NbGaPd<sub>2</sub> (F222); PBEsol (remark: doubtful: the cell and its end members may not have kept one structure); energy of mixing from NbPd3 and NbGa3 in the I4/mmm structure: 32.80 meV/atom
Nb<sub>2</sub>Ga<sub>3</sub>Pd<sub>3</sub> (C222); OFR2 (remark: doubtful: the cell and its end members may not have kept one structure); energy of mixing from NbPd3 and NbGa3 in the I4/mmm structure: 93.29 meV/atom